{"compound": "InAlO3 (indium aluminum oxide)", "space_group": "#160", "system": "-0.75% biaxial strain parallel to (10-10)", "method": "HSE06@PBE", "computed E_g [eV]": 3.7}
{"compound": "ZnHgSSe", "space_group": "#160", "method": "GGA-PBEsol", "mean atomic volume [Å³/atom]": 24}
{"compound": "Sc2InN3", "space_group": "P-3m1", "method": "MACE-MPA-0 (machine-learned potential)", "elastic modulus C44 [GPa]": 89.11, "VRH Poisson's ratio": 0.244, "polycrystalline longitudinal elastic wave velocity v_l [km s⁻¹]": 7.486, "transverse wave speed c_T in a polycrystalline solid [km s⁻¹]": 4.354, "Debye temperature Θ_D from the average sound velocity [K]": 628.1}
{"compound": "intermetallic Co2Cu2InAl", "space_group": "#187", "method": "PET-OMat-S (machine-learned potential)", "mean atomic volume [Å³/atom]": 13}
{"compound": "CrAuC2O6", "space_group": "#148", "method": "WC", "remark": "doubtful: it includes the strain energy of another functional's geometry", "E_f [eV/atom]": -1.2}
{"compound": "Nb2SeC", "space_group": "#44", "method": "GGA-PBEsol", "DOS at E_F [states/eV per atom]": 0.220, "average Fermi velocity [10⁵ m/s]": 3.703}
{"compound": "KCuO (potassium copper oxide)", "space_group": "#123", "method": "DFT-LDA", "electron band mass [m_0]": 0.54}
{"compound": "ordered Sn0.5Ge0.5Se2", "space_group": "#65", "method": "GGA-PBE", "DOS within ~0.2 eV of E_F [states/eV per atom]": 0.447}